[HSE06+SOC] Ge1 Hg1 Se1 (P3m1, #156): undoped Seebeck coefficient at 300 K = -54 μV K⁻¹
[r2SCAN+SOC] Bi2 In2 Se5 (P-3m1, #164) (remark: The undoped crystal's own electrons and holes change the coefficient by 10 μV/K or more up to 10²⁰ per cm³ at 300 K, up to 10²¹ at 600 K and up to 10²¹ at 900 K, and the second set's often at heavier doping and lower temperature too. Those values, of which some even have their sign reversed, hang on the overlap, and on giving electrons and holes the same relaxation time. r2SCAN can close a real gap. HSE06 gives these bands no gap): Seebeck coefficient Sc of the undoped material at 300 K = -19 μV K⁻¹
[HSE06+SOC] As1 Bi1 O1 Sr4 (I4mm, #107): undoped a-axis Seebeck coefficient at 600 K = -32 μV K⁻¹, undoped a-axis Seebeck coefficient at 900 K = -51 μV K⁻¹, Seebeck coefficient Sc of the undoped material at 600 K = -1032 μV K⁻¹, Seebeck coefficient Sc of the undoped material at 900 K = -702 μV K⁻¹
[HSE06+SOC] Cd3Zn2TeSe4 (Imm2): undoped Seebeck coefficient at 600 K = -612 μV K⁻¹
[HSE06+SOC] S1 Sb2 Se2 (R-3m, #166): Seebeck coefficient Sc of the undoped material at 300 K = 59 μV K⁻¹
[r2SCAN+SOC] hR6-calcium disilicide (remark: The undoped crystal's own electrons and holes change the coefficient by 10 μV/K or more up to 10²¹ per cm³ at 300 K, up to 10²¹ at 600 K and up to 10²¹ at 900 K, and the second set's often at heavier doping and lower temperature too. Those values, of which some even have their sign reversed, hang on the overlap, and on giving electrons and holes the same relaxation time. r2SCAN can close a real gap. HSE06 gives these bands no gap): Seebeck coefficient Sc of the undoped material at 300 K = 9 μV K⁻¹, Seebeck coefficient Sc of the undoped material at 600 K = 18 μV K⁻¹
[HSE06+SOC] O1 P1 Y1 Zn1 (R-3m, #166): undoped Seebeck coefficient at 900 K = 36 μV K⁻¹
[r2SCAN+SOC] Ge5 Se1 Te4 (I4/mmm, #139) (remark: The undoped crystal's own electrons and holes change the coefficient by 10 μV/K or more up to 10¹⁸ per cm³ at 300 K, up to 10¹⁹ at 600 K and up to 10²⁰ at 900 K, and the second set's often at heavier doping and lower temperature too. Those values hang on the gap, and on giving electrons and holes the same relaxation time. r2SCAN usually makes a gap too narrow. HSE06 gives these bands a gap of 0.25 eV): Seebeck coefficient Sc of the undoped material at 600 K = 26 μV K⁻¹, Seebeck coefficient Sc of the undoped material at 900 K = 19 μV K⁻¹
[r2SCAN+SOC] Nd2Ti2O5S2 (I4/mmm) (remark: The undoped crystal's own electrons and holes change the coefficient by 10 μV/K or more up to 10¹⁸ per cm³ at 900 K, and the second set's often at heavier doping and lower temperature too. Those values hang on the gap, and on giving electrons and holes the same relaxation time. r2SCAN usually makes a gap too narrow. In the DFT code and without spin-orbit coupling, HSE06 gives these bands a gap of 2.03 eV): undoped a-axis Seebeck coefficient at 600 K = 11 μV K⁻¹
[HSE06+SOC] Ag1 B1 Se2 (C2/c, #15): undoped Seebeck coefficient at 900 K = 86 μV K⁻¹
[r2SCAN+SOC] Ba8 In8 O19 (Cm, #8) (remark: The holes are so heavy that they may hop rather than move in bands, which the calculation assumes): undoped Seebeck coefficient at 900 K = -982 μV K⁻¹
[r2SCAN+SOC] P2 Pd1 Si3 (P1, #1) (remark: The undoped crystal's own electrons and holes change the coefficient by 10 μV/K or more up to 10¹⁸ per cm³ at 300 K, up to 10¹⁹ at 600 K and up to 10²⁰ at 900 K, and the second set's often at heavier doping and lower temperature too. Those values, of which some even have their sign reversed, hang on the gap, and on giving electrons and holes the same relaxation time. r2SCAN usually makes a gap too narrow. HSE06 gives these bands a gap of 0.35 eV): zero-doping Seebeck coefficient at 900 K in the third most conductive principal direction = -14 μV K⁻¹
[HSE06+SOC] CdBeTe2 (Pmn21): undoped Seebeck coefficient at 900 K = -221 μV K⁻¹
[HSE06+SOC] alpha-germanium telluride (R3m, #160): undoped Seebeck coefficient at 300 K = -88 μV K⁻¹, undoped Seebeck coefficient at 600 K = -9 μV K⁻¹, undoped Seebeck coefficient at 900 K = -13 μV K⁻¹
[HSE06+SOC] Bi2 Se7 Sn4 (C2/m, #12): zero-doping Seebeck coefficient at 300 K in the third most conductive principal direction = 30 μV K⁻¹
[HSE06+SOC] Mg1 P2 (Cmce, #64): undoped a-axis Seebeck coefficient at 600 K = -508 μV K⁻¹, thermoelectric power of the undoped crystal parallel to the b axis at 600 K = -488 μV K⁻¹, Seebeck coefficient Sc of the undoped material at 600 K = -715 μV K⁻¹
[HSE06+SOC] indium oxide (Pnma, #62): undoped Seebeck coefficient at 900 K = -848 μV K⁻¹
[HSE06+SOC] As1 Ba1 Bi1 Ca2 (P4mm, #99): undoped a-axis Seebeck coefficient at 900 K = -521 μV K⁻¹, Seebeck coefficient Sc of the undoped material at 900 K = -819 μV K⁻¹
[HSE06+SOC] tetradymite-type Sb2Te2Se: undoped Seebeck coefficient at 600 K = -21 μV K⁻¹, undoped Seebeck coefficient at 900 K = -3 μV K⁻¹
[HSE06+SOC] chalcopyrite zinc germanium phosphide (I-42d, #122): undoped a-axis Seebeck coefficient at 900 K = 42 μV K⁻¹
[r2SCAN+SOC] Bi3 In1 S6 (R3m, #160) (remark: The undoped crystal's own electrons and holes change the coefficient by 10 μV/K or more up to 10¹⁸ per cm³ at 600 K and up to 10¹⁹ at 900 K, and the second set's often at heavier doping and lower temperature too. Those values, of which some even have their sign reversed, hang on the gap, and on giving electrons and holes the same relaxation time. r2SCAN usually makes a gap too narrow. HSE06 gives these bands a gap of 0.81 eV): Seebeck coefficient Sc of the undoped material at 300 K = 826 μV K⁻¹, Seebeck coefficient Sc of the undoped material at 600 K = 555 μV K⁻¹, Seebeck coefficient Sc of the undoped material at 900 K = 475 μV K⁻¹
[r2SCAN+SOC] monoclinic germanium phosphide (C2/m, #12) (remark: The undoped crystal's own electrons and holes change the coefficient by 10 μV/K or more up to 10¹⁹ per cm³ at 900 K, and the second set's often at heavier doping and lower temperature too. Those values hang on the gap, and on giving electrons and holes the same relaxation time. r2SCAN usually makes a gap too narrow. HSE06 gives these bands a gap of 1.10 eV): undoped Seebeck coefficient at 600 K = -1 μV K⁻¹, undoped Seebeck coefficient at 900 K = -18 μV K⁻¹
[HSE06+SOC] Bi4 O4 Se3 (Amm2, #38): undoped Seebeck coefficient at 300 K = 387 μV K⁻¹
[HSE06+SOC] CuCd2GaSe4 (I-42m): undoped Seebeck coefficient at 900 K = -554 μV K⁻¹